Calculated properties

| Compound | Space group | System | Method | Remark | ΔH_f [eV per atom] |
|---|---|---|---|---|---|
| TmNi2BSi | Cmcm | - | PBE | - | -0.56 |
| CaHfH6 | R-3m | - | rSCAN | doubtful: it includes the strain energy of another functional's geometry | -0.37 |
| simple cubic barium bismuthate | - | Pm-3m starting model | PBE | - | -1.75 |
| Nb4AsP3 | Cm, no. 8 | - | PBEsol | doubtful: it includes the strain energy of another functional's geometry | -1.00 |
| hafnium platinum silicide Hf3PtSi4 | Pm, no. 6 | - | PET-OMat-S (machine-learned potential) | - | -0.62 |
| lead tungsten selenide PbWSe4 | I41/a, no. 88 | - | r2SCAN+rVV10 | - | -0.30 |
| Sn3V2S2Se8 | P3m1 | - | PBE+D3(BJ) | - | -0.46 |
| NbWSe2Te2 | P3m1 | - | LDA | doubtful: it includes the strain energy of another functional's geometry | -0.46 |